First-principles data

TiN (100), bare, reaction [C4H10O3P]* + Ru(chd)(CO)3 → [C4H10O3P]Ru(chd)(CO)2* + CO (Ru(chd)(CO)3 = tricarbonyl(1,3-cyclohexadiene)ruthenium) at a full inhibitor layer of butylphosphonic acid (bound by BuPO3H2 → PC4H10O3* + ½ H2; 5.6 per nm²), cell footprint 1.78 nm², gas pressure set to 10 Pa by transition-state theory on rev-vdW-DF2//r2SCAN+rVV10 (remark: not checked against measurements; from a constrained structure, not a true saddle; its electronic state is in doubt; the final products' energy is unknown; with estimated vibrations) → log10 of the site-normalized net reaction rate in s⁻¹ at 150 °C, with competing channels neglected -99.3, log10 of the site-normalized net reaction rate in s⁻¹ at 250 °C, with competing channels neglected -80.9, log10 of the site-normalized net reaction rate in s⁻¹ at 350 °C, with competing channels neglected -68.3
Ru(0001) (clean surface), reaction Ru(tmm)(CO)3 → C7H5O3Ru* + H* (by C-H scission; Ru(tmm)(CO)3 = tricarbonyl(trimethylenemethane)ruthenium) at a full inhibitor layer of butylamine (bound by BuNH2 → C4H10N* + ½ H2; 2.5 per nm²), cell footprint 1.57 nm², gas pressure set to 10 Pa by transition-state theory on optB88-vdW//r2SCAN+rVV10 (remark: not checked against measurements; assumes that the H is carried off; the inhibitors move aside, over an unknown barrier; with estimated vibrations) → log10 of the site-normalized net reaction rate in s⁻¹ at 150 °C, with competing channels neglected 0.4, log10 of the site-normalized net reaction rate in s⁻¹ at 250 °C, with competing channels neglected 0.1, log10 of the site-normalized net reaction rate in s⁻¹ at 350 °C, with competing channels neglected -0.1
a-SiO2 (4.1 OH/nm²), reaction O-H* + CCTBA → O-Co2(CO)6(C6H10·H)* (CCTBA = dicobalt hexacarbonyl tert-butylacetylene), cell footprint 1.45 nm², gas pressure set to 10 Pa by transition-state theory on HSE06-D3(BJ)//r2SCAN+rVV10 (remark: r2SCAN+rVV10 missed its lab check on sticking probabilities; one patch of a glass that a learned potential made; the adsorbed and transition states count from slightly different forms of the surface; the product can fall back, so it assumes a further step that takes 1 s; the reference surface relaxed to a lower form; the slab has a lower form; with estimated vibrations) → log10 of the site-normalized net reaction rate in s⁻¹ at 150 °C, with competing channels neglected -10.3, log10 of the site-normalized net reaction rate in s⁻¹ at 250 °C, with competing channels neglected -11.4, log10 of the site-normalized net reaction rate in s⁻¹ at 350 °C, with competing channels neglected -12.2, log10 of the site-normalized net reaction rate in s⁻¹ at 450 °C, with competing channels neglected -12.8
Mo(110) (clean surface), reaction [C2H5S]* + Mo(CO)6 → [C2H5S]Mo(CO)5* + CO at a full inhibitor layer of ethanethiol (bound by EtSH → C2H5S* + ½ H2; 5.9 per nm²), cell footprint 1.54 nm², gas pressure set to 10 Pa by transition-state theory on rev-vdW-DF2//r2SCAN+rVV10 (remark: not checked against measurements; from a constrained structure, not a true saddle; the final products' energy is unknown; with estimated vibrations) → log10 of the site-normalized net reaction rate in s⁻¹ at 150 °C, with competing channels neglected -49.2, log10 of the site-normalized net reaction rate in s⁻¹ at 250 °C, with competing channels neglected -40.5, log10 of the site-normalized net reaction rate in s⁻¹ at 350 °C, with competing channels neglected -34.6
m-ZrO2(-111) hydroxylated with 4.5 bridging OH nm⁻², reaction C4H12NOSi* + H2O → C4H13NOSi + OH* at a full inhibitor layer of bis(dimethylamino)dimethylsilane (bound by SiMe2(NMe2)2 + H* → SiC4H12N* + C2H7N; 2.3 per nm²), cell footprint 1.33 nm², gas pressure set to 10 Pa by transition-state theory on rev-vdW-DF2//r2SCAN+rVV10 (remark: r2SCAN+rVV10 missed its lab check on layers' densities and losses; a higher saddle may lie on the way) → log10 of the site-normalized net reaction rate in s⁻¹ at 150 °C, with competing channels neglected -5.5, log10 of the site-normalized net reaction rate in s⁻¹ at 250 °C, with competing channels neglected -4.4, log10 of the site-normalized net reaction rate in s⁻¹ at 350 °C, with competing channels neglected -3.6, log10 of the site-normalized net reaction rate in s⁻¹ at 450 °C, with competing channels neglected -3.0
amorphous Si3N4 with 4.3 NH2 and 4.3 NH per nm², reaction [C2H3O2]* + HfCl4 → Cl* + [C2H3O2]HfCl3 at a full inhibitor layer of acetic acid (bound by AcOH + NH2* → C2H3O2* + NH3; 4.3 per nm²), 1.16 nm² cell, gas at 10 Pa by transition-state theory on optB88-vdW//r2SCAN+rVV10 (remark: not checked against measurements; its edge-sharing tetrahedra may be unusually reactive; one patch of a glass that a learned potential made; the slab has a lower form; with estimated vibrations) → log10 of the site-normalized net reaction rate in s⁻¹ at 150 °C, with competing channels neglected -20.1, log10 of the site-normalized net reaction rate in s⁻¹ at 250 °C, with competing channels neglected -13.7, log10 of the site-normalized net reaction rate in s⁻¹ at 350 °C, with competing channels neglected -9.5
W(110) (clean surface), reaction Si2Cl6 → Si2Cl5* + Cl*, cell footprint 1.13 nm², gas pressure set to 10 Pa by transition-state theory on rev-vdW-DF2//r2SCAN+rVV10 (remark: this method missed its lab check on sticking probabilities; a lower, reacted state exists; with estimated vibrations) → log10 of the site-normalized net reaction rate in s⁻¹ at 150 °C, with competing channels neglected 4.0, log10 of the site-normalized net reaction rate in s⁻¹ at 250 °C, with competing channels neglected 3.4, log10 of the site-normalized net reaction rate in s⁻¹ at 350 °C, with competing channels neglected 2.8, log10 of the site-normalized net reaction rate in s⁻¹ at 450 °C, with competing channels neglected 2.4
a-TiO2 (4.1 OH/nm²), reaction O-H* + MoO2Cl2 → O-MoO2Cl* + HCl at a full inhibitor layer of (dimethylamino)trimethylsilane (bound by SiMe3(NMe2) + H* → SiC3H9* + C2H7N; 3.4 per nm²), less one molecule per cell,, cell footprint 1.46 nm², gas pressure set to 10 Pa by transition-state theory on rev-vdW-DF2//r2SCAN+rVV10 (remark: not checked against measurements; one patch of a glass that a learned potential made; with estimated vibrations) → log10 of the site-normalized net reaction rate in s⁻¹ at 250 °C, with competing channels neglected -1.5, log10 of the site-normalized net reaction rate in s⁻¹ at 400 °C, with competing channels neglected -1.5, log10 of the site-normalized net reaction rate in s⁻¹ at 550 °C, with competing channels neglected -1.5
buckled-dimer p(2×2) phase of the clean (100) face of germanium, reaction PH3 → PH2* + H*, cell footprint 1.28 nm², gas pressure set to 10 Pa by transition-state theory on HSE06-D3(BJ)//r2SCAN+rVV10 (remark: r2SCAN+rVV10 missed its lab check on sticking probabilities; a by-product's leaving isn't counted; a lower path may exist; the product can fall back, so it assumes a further step that takes 1 s) → log10 of the site-normalized net reaction rate in s⁻¹ at 150 °C, with competing channels neglected 3.6, log10 of the site-normalized net reaction rate in s⁻¹ at 250 °C, with competing channels neglected 1.9, log10 of the site-normalized net reaction rate in s⁻¹ at 350 °C, with competing channels neglected -0.1, log10 of the site-normalized net reaction rate in s⁻¹ at 450 °C, with competing channels neglected -1.6
Cu(111) (clean surface), reaction [C2H4]H* + RuO4 → [C2H4]ORuO2(OH)* at a full inhibitor layer of iodoethane (bound by EtI → C2H5* + I*; 2.7 per nm²), cell footprint 1.48 nm², gas pressure set to 10 Pa by transition-state theory on optB88-vdW//r2SCAN+rVV10 (remark: not checked against measurements; an upper limit; with estimated vibrations) → log10 of the site-normalized net reaction rate in s⁻¹ at 150 °C, with competing channels neglected 4.3, log10 of the site-normalized net reaction rate in s⁻¹ at 250 °C, with competing channels neglected 4.3, log10 of the site-normalized net reaction rate in s⁻¹ at 350 °C, with competing channels neglected 4.2
H-terminated Si(100)-(2×1), one H per surface dimer atom, reaction Si-H* + Ge2H6 → Si-GeH3* + GeH4, cell footprint 1.18 nm², gas pressure set to 10 Pa by transition-state theory on r2SCAN+rVV10 (remark: this method missed its lab check on sticking probabilities; an upper limit; with estimated vibrations) → log10 of the site-normalized net reaction rate in s⁻¹ at 150 °C, with competing channels neglected -23.5, log10 of the site-normalized net reaction rate in s⁻¹ at 250 °C, with competing channels neglected -18.9, log10 of the site-normalized net reaction rate in s⁻¹ at 350 °C, with competing channels neglected -15.7, log10 of the site-normalized net reaction rate in s⁻¹ at 450 °C, with competing channels neglected -13.4
a-Al2O3 (7.2 OH/nm²), reaction O-H* + PCl3 → O-PCl2* + HCl, cell footprint 1.11 nm², gas pressure set to 10 Pa by transition-state theory on ωB97M-V//r2SCAN+rVV10 (remark: r2SCAN+rVV10 missed its lab check on sticking probabilities; a lower path may exist; includes a surface proton's move; one patch of a glass that a learned potential made; other bonds change too; the slab has a lower form) → log10 of the site-normalized net reaction rate in s⁻¹ at 150 °C, with competing channels neglected -3.6, log10 of the site-normalized net reaction rate in s⁻¹ at 250 °C, with competing channels neglected -3.1, log10 of the site-normalized net reaction rate in s⁻¹ at 350 °C, with competing channels neglected -2.7, log10 of the site-normalized net reaction rate in s⁻¹ at 450 °C, with competing channels neglected -2.4
Pt(111) (clean surface), reaction MoOCl4 → MoOCl3* + Cl*, cell footprint 1.07 nm², gas pressure set to 10 Pa by transition-state theory on rev-vdW-DF2//r2SCAN+rVV10 (remark: this method missed its lab check on sticking probabilities; an upper limit; its electronic state is in doubt; no saddle was found) → log10 of the site-normalized net reaction rate in s⁻¹ at 150 °C, with competing channels neglected 4.2, log10 of the site-normalized net reaction rate in s⁻¹ at 250 °C, with competing channels neglected 4.2, log10 of the site-normalized net reaction rate in s⁻¹ at 350 °C, with competing channels neglected 3.1, log10 of the site-normalized net reaction rate in s⁻¹ at 450 °C, with competing channels neglected 0.9
a-Ta2O5 (4.7 OH/nm²), reaction O-H* + MoCl5 → O-MoCl4* + HCl at a full inhibitor layer of acetic acid (bound by AcOH + OH* → C2H3O2* + H2O; 3.9 per nm²), less one molecule per cell,, cell footprint 1.27 nm², gas pressure set to 10 Pa by transition-state theory on r2SCAN+rVV10 (remark: not checked against measurements; one patch of a glass that a learned potential made; the slab has a lower form; with estimated vibrations) → log10 of the site-normalized net reaction rate in s⁻¹ at 250 °C, with competing channels neglected 2.1, log10 of the site-normalized net reaction rate in s⁻¹ at 400 °C, with competing channels neglected 3.8, log10 of the site-normalized net reaction rate in s⁻¹ at 550 °C, with competing channels neglected 3.4
Si0.5Ge0.5(100)-2×1 surface with one hydrogen atom bonded to each end of every dimer, reaction PH3 → PH2* + H* (opening one of the surface's Si-Ge bonds), cell footprint 1.22 nm², gas pressure set to 10 Pa by transition-state theory on optB88-vdW//r2SCAN+rVV10 (remark: r2SCAN+rVV10 missed its lab check on sticking probabilities; one random arrangement of the alloy; the product can fall back, so it assumes a further step that takes 1 s) → log10 of the site-normalized net reaction rate in s⁻¹ at 150 °C, with competing channels neglected -14.3, log10 of the site-normalized net reaction rate in s⁻¹ at 250 °C, with competing channels neglected -11.3, log10 of the site-normalized net reaction rate in s⁻¹ at 350 °C, with competing channels neglected -9.5, log10 of the site-normalized net reaction rate in s⁻¹ at 450 °C, with competing channels neglected -9.2
model native oxide of Cu: Cu2O(100), bridging OH coverage 5.6 per nm², reaction [C2H5O]* + MoCl5 → Cl* + [C2H5O]MoCl4 at a full inhibitor layer of ethanol (bound by EtOH + OH* → C2H5O* + H2O; 5.6 per nm²), less one molecule per cell,, cell footprint 1.43 nm², gas pressure set to 10 Pa by transition-state theory on rev-vdW-DF2//r2SCAN+rVV10 (remark: not checked against measurements; from a constrained structure, not a true saddle; in the adsorbed product the ligand only bridges to the surface; other bonds change too; with estimated vibrations) → log10 of the site-normalized net reaction rate in s⁻¹ at 250 °C, with competing channels neglected 3.8, log10 of the site-normalized net reaction rate in s⁻¹ at 400 °C, with competing channels neglected 3.1, log10 of the site-normalized net reaction rate in s⁻¹ at 550 °C, with competing channels neglected 2.6
a-Si2N2O (NH2: 1.7 nm⁻², OH: 3.4 nm⁻², NH: 3.4 nm⁻²), reaction C3H9OSi* + H* → C3H10OSi at a full inhibitor layer of (dimethylamino)trimethylsilane (bound by SiMe3(NMe2) + H* → SiC3H9* + C2H7N; 2.5 per nm²), 1.18 nm² of surface per supercell by transition-state theory on optB88-vdW//r2SCAN+rVV10 (remark: r2SCAN+rVV10 missed its lab check on layers' densities and losses; an upper limit; from a constrained structure, not a true saddle; its edge-sharing tetrahedra may be unusually reactive; one patch of a glass that a learned potential made; the loss may only thin the layer; the slab has a lower form; with estimated vibrations) → log10 of the site-normalized net reaction rate in s⁻¹ at 150 °C, with competing channels neglected -28.4, log10 of the site-normalized net reaction rate in s⁻¹ at 250 °C, with competing channels neglected -20.4, log10 of the site-normalized net reaction rate in s⁻¹ at 350 °C, with competing channels neglected -15.0, log10 of the site-normalized net reaction rate in s⁻¹ at 450 °C, with competing channels neglected -11.0
a-HfO2 (6.7 OH/nm²), reaction [C6H6N]* + HfCl4 → Cl* + [C6H6N]HfCl3 at a full inhibitor layer of aniline (bound by aniline + OH* → C6H6N* + H2O; 4.2 per nm²), less one molecule per cell,, cell footprint 1.19 nm², gas pressure set to 10 Pa by transition-state theory on rev-vdW-DF2//r2SCAN+rVV10 (remark: not checked against measurements; from a constrained structure, not a true saddle; one patch of a glass that a learned potential made; the products lie above the transition state; with estimated vibrations) → log10 of the site-normalized net reaction rate in s⁻¹ at 150 °C, with competing channels neglected -3.2, log10 of the site-normalized net reaction rate in s⁻¹ at 250 °C, with competing channels neglected -2.9, log10 of the site-normalized net reaction rate in s⁻¹ at 350 °C, with competing channels neglected -2.7